We ran r²SCAN on MgTlLiNaSbSe4 (R3m) and found that its enthalpy of formation is -0.95 eV/atom.

When NiCuS4 (P2_1/c) is calculated with r²SCAN, the enthalpy of formation is -0.31 eV/atom.